Simulation summary

substitutional P on an In site near the Al2O3/InP(001) interface with In-terminated InP, 0.9 Å into the InP from interface 1, the upper cation-terminated (001) face of InP against Al2O3, at a site bonded to 2 O + 2 P, Fermi level at the VBM of InP, against black P and tetragonal In
functional: HSE06 hybrid DFT
remark: one site in one model; includes a wider rearrangement of the stack; a hybrid's energy for a metal is a doubtful reference; not checked against measurements
formation energy (charge 0): 0.53 eV
formation energy (charge -2): 4.15 eV

Cl_O in amorphous In-Ga-Zn-O (In:Ga:Zn = 5:1:6), substituting for O that had Zn neighbors at 1.94, 1.97 and 2.03 Å and one In at 2.10 Å, Fermi energy at the conduction band edge, with respect to ½Cl2 and ½O2
functional: HISS
remark: a learned potential made the glass; not checked against measurements; one site in one model; includes a lasting rearrangement of the glass
formation energy (charge +1): 1.60 eV

CH2CHCH* on Rh(100)
functional: r²SCAN+rVV10//rev-vdW-DF2
remark: the same calculation in rev-vdW-DF2 missed its lab check
formation energy (against CH4(g) and H2(g)): 1.99 eV

SiH3SiHSiH3 adsorbed on Ni/Si-terminated NiSi(111) precovered with 1.9 Me-amd per nm², 1.54 nm² cell, Me-amd: N,N'-dimethylacetamidinate
functional: optB88-vdW//rev-vdW-DF2
remark: the same calculation in rev-vdW-DF2 missed its lab check on clean surfaces; the layer rearranges into a higher form than its reference, and a lower one may exist; the search may have missed a lower arrangement of the layer
formation energy (against SiH4(g) and H2(g)): -1.09 eV

SiH3SiH2 adsorbed on Si-terminated tetragonal WSi2(112) precovered with 4.8 CH3 per nm², simulation cell of 1.24 nm² in the surface plane
functional: r²SCAN+rVV10//rev-vdW-DF2
remark: the same calculation in rev-vdW-DF2 missed its lab check on clean surfaces; the layer rearranges into a higher form than its reference, and a lower one may exist
formation energy (against SiH4(g) and H2(g)): 0.35 eV
change in adsorption energy from the clean surface (positive if weaker): 1.36 eV

CH3O adsorbed on the Ru(10-15) surface at an ethylbenzene precoverage of 1.8 nm⁻², 1.69 nm² cell, PhEt: ethylbenzene
functional: rev-vdW-DF2
remark: this method missed its lab check on clean surfaces
formation energy (against CH4(g), H2O(g) and H2(g)): 0.09 eV

CHCHCHC adsorbed on N-precovered Ir(111) with 3.9 N atoms per nm², simulation cell of 1.03 nm² in the surface plane
functional: r²SCAN+rVV10//rev-vdW-DF2
remark: the same calculation in rev-vdW-DF2 missed its lab check on clean surfaces
formation energy (against CH4(g) and H2(g)): 4.71 eV
change in adsorption energy from the clean surface (positive if weaker): 0.90 eV

interstitial O near the interface of SiO2 on 4H-SiC(1-100), 0.0 Å into the 4H-SiC from interface 2, bonded to 1 C + 1 Si at charge +1, bonded to 2 Si at charge -2, Fermi level at the VBM of 4H-SiC, against O2 molecules
functional: r2SCAN meta-GGA
remark: one site in one model; the defect moves or rebonds away from this site; not checked against measurements
formation energy (charge -2): 3.67 eV

SiH2CH3 adsorbed on Si/Ti-terminated Ti5Si3(0001)
functional: rev-vdW-DF2
remark: this method missed its lab check; the program warned about an electronic state
formation energy (against CH4(g), SiH4(g) and H2(g)): -1.96 eV

interstitial H near the interface of amorphous HfO2 on monolayer MoS2, 0.5 Å into the amorphous HfO2 from interface 2, bonded to 1 O at charge +1, bonded to 1 S at charge -1, Fermi level at the VBM of monolayer MoS2, against H2 molecules
functional: HISS
remark: one site in one model; not checked against measurements
formation energy (charge +1): -2.98 eV
formation energy (charge -1): 3.24 eV

adsorbed H on H-precovered (2.5 nm⁻²) Si-terminated PtSi(011) (cell axes ordered b < a < c), simulation cell of 1.58 nm² in the surface plane
functional: rev-vdW-DF2
remark: this method missed its lab check on clean surfaces
formation energy (against H2(g)): -0.64 eV
change in adsorption energy from the clean surface (positive if weaker): 0.01 eV

self-trapped holes (a peroxide at charge +2) in amorphous In-Ga-Zn oxide (In:Ga:Zn = 2:3:1), on atoms within a few Å of an O site at the top of the valence band, originally bonded to Ga at 1.90 Å, Zn at 1.96 Å, In at 2.09 Å, Fermi level at the conduction band minimum, against the perfect film
functional: r2SCAN meta-GGA
remark: a learned potential made the glass; not checked against measurements, and a related check on crystals missed; one site in one model
formation energy (charge +2): 2.71 eV

CH3CH2CH2 adsorbate on Ni2Al3(10-11), Al-terminated
functional: rev-vdW-DF2
remark: this method missed its lab check
formation energy (against CH4(g) and H2(g)): 1.03 eV

F interstitial in amorphous Ga-Zn-O (Ga:Zn = 1:2), site where it relaxes to a fluoride ion in the -1 charge state, d(F–Ga) = 1.92 Å, d(F–Zn) = 2.25, 2.31 Å, EF = EC, μ_F = ½E(F2)
functional: r2SCAN meta-GGA
remark: a learned potential made the glass; not checked against measurements; one site in one model; includes a lasting rearrangement of the glass
formation energy (charge -1): -3.08 eV

W vacancy near the interface of amorphous Al2O3 on monolayer WSe2, 3.2 Å into the monolayer WSe2 from interface 2, at a site bonded to 6 Se, Fermi level at the VBM of monolayer WSe2, against bcc W
functional: r²SCAN+rVV10
remark: one site in one model; includes a wider rearrangement of the stack; the carrier is trapped on other atoms nearby; not converged with the cell's size; a broken-symmetry spin state; not checked against measurements
formation energy (charge -3): 7.68 eV

further O atom added to Mo(321) with an existing O coverage of 7.8 atoms nm⁻², simulation cell of 1.67 nm² in the surface plane
functional: rev-vdW-DF2
remark: this method missed its lab check on clean surfaces; the layer rearranges into a higher form than its reference, and a lower one may exist
formation energy (against H2O(g) and H2(g)): -1.47 eV